First-principles data

| crystal | space group | system | theory | result |
|---|---|---|---|---|
| ordered GaP0.875Sb0.125 | I-42m | under biaxial strain of +1.6% in the (001) plane, other dimensions fixed | PBEsol | orientationally averaged effective hole mass (harmonic average) 0.203 m0; strain energy 5.460 meV per atom; mean biaxial stress (tension positive) 2.695 GPa |
| CH4N2Se | Pmc21 | +3.6% shear strain between [100] and [001] | EV93 | orientationally averaged effective hole mass (harmonic average) 1.339 m0 |